DFT results

- Co₄PtRh₂ (space group R3m, No. 160): PET-OMat-S (machine-learned potential) formation energy 0.05 eV atom⁻¹
- Ge2Si5C (space group Cm), (010) surface, 7.3 Å film: PET-OMat-S (machine-learned potential) E_surf 0.92 J/m2
- Ga₄IrPd₃Y₂ (space group P4̄m2, No. 115), Ga-site Al (Al_Ga) (site 2 of 3), 1 in every 12 substituted: r2SCAN+SOC DOS within ~0.4 eV of E_F 0.517 states/eV per atom
- N₇Ti₂Zr₅ (space group R3̄m, No. 166): r2SCAN formation energy -1.91 eV atom⁻¹
- Mg₂ScSn (space group P4/mmm, No. 123): SOGGA DOS within ~0.4 eV of E_F 0.399 states/eV per atom
- ClSbSe (space group C2/m, No. 12), 2D sheet, 2 layers thick: HISS computed minimum direct band gap 2.095 eV, orientationally averaged effective hole mass (harmonic average) 0.586 m_e
- MgSc2Hf (space group P4/mmm): r2SCAN formation energy -0.03 eV atom⁻¹
- HfZrGa6 (space group P4/mmm), neutral Hf-on-Ga antisite (next to 8 Ga and 4 Zr), 32-atom cell, from the pure elements: PBEsol energy of formation 0.09 eV